zinc-blende GaP in F$\bar{4}$3m, cubic, gallium monovacancy neighboring a hydrogen interstitial defect, C3v-symmetric defect, net charge 0 by HSE06 at r2SCAN's lattice => bond length H-P (at the defect, 64-site cell, one k-point) 1.417 Å
sinoite (Si$_{2}$N$_{2}$O), phosphorus incorporated on the silicon sublattice neighboring a hydrogen interstitial defect, q = 0, point group C1 by HSE06 at r2SCAN's lattice => bond length H-P (at the defect) 1.416 Å
ZB InP, beryllium incorporated on the indium sublattice neighboring a hydrogen interstitial defect, C3v-symmetric defect, net charge 0 by RPBE at r2SCAN's lattice (remark: further local modes may be missing) => bond length H-P (at the defect, 64-site cell, one k-point) 1.430 Å, bond length Be-H (at the defect, 64-site cell, one k-point) 2.007 Å
4H-SiC in P63mc, P on Si's site next to interstitial H, 4H polytype, charge 0, Cs symmetry by PBEsol at r2SCAN's lattice => bond length H-P (at the defect) 1.642 Å
2H-MoS$_{2}$ in P6$_{3}$/mmc, hexagonal, phosphorus incorporated on the sulfur sublattice neighboring a hydrogen interstitial defect, C_3v-symmetric center with charge 0, 2H host at measured lattice parameters by RPBE => bond length H-P (at the defect) 1.410 Å